Calculated properties

| Crystal | Symmetry | Case | Theory | Average outward movement of the atoms coordinating the defect site [Å] | Largest atomic shift in the host crystal [Å] |
|---|---|---|---|---|---|
| rhombohedral Ga6N5P | R3 | neutral Ga vacancy (site 3 of 4), cell size N_atoms = 24 | r²SCAN | -0.678 | 1.943 |
| hexagonal TaRh2 | P63/mmc | neutral Rh vacancy (14-fold site), cell size N_atoms = 36 | r²SCAN | -0.037 | 0.223 |
| rhombohedral Ge13Si | R3 | neutral Ge vacancy (site 2 of 5), cell size N_atoms = 42 | r²SCAN | -0.320 | 0.374 |
| monoclinic VB2F8 | C2/m | neutral F vacancy (site 1 of 3), cell size N_atoms = 33 | r2SCAN+D3(BJ) | -0.339 | 0.711 |
| NbRu4CuAl4 | Amm2 | neutral Al-on-Ru antisite (next to 4 Al, 4 Nb and 6 Ru), 40-atom cell | r²SCAN | 0.010 | 0.090 |
| Cd4Zn4S5Te3 | P3m1 | neutral S vacancy (site 1 of 5), 48-atom cell | HSE | -0.339 | 0.628 |
| monoclinic Hg6SSe5 | Cm | neutral Hg vacancy (site 2 of 6), cell size N_atoms = 24 | GGA-PBEsol | -0.216 | 0.234 |
| orthorhombic BaMgLa2O5 | Immm | neutral La vacancy, cell size N_atoms = 45 | r²SCAN | 0.249 | 0.359 |
| triclinic MgCd5S2Te4 | P1 | neutral Te vacancy (site 2 of 4), cell size N_atoms = 24 | r²SCAN | -0.350 | 0.904 |
| hexagonal Ta2NbMoSe8 | P-6m2 | neutral Se vacancy (site 1 of 4), cell size N_atoms = 36 | r2SCAN+rVV10 | 0.091 | 0.199 |
| triclinic ordered Si0.5Ge0.25Sn0.25 | P1 | neutral Ge-on-Si antisite (next to 3 Ge and 1 Sn), cell size N_atoms = 32 | r²SCAN | 0.041 | 0.052 |
| hexagonal Hf3Zr7Ga3Sb3 | P-62m | neutral Zr-on-Hf antisite, cell size N_atoms = 32 | r²SCAN | 0.009 | 0.013 |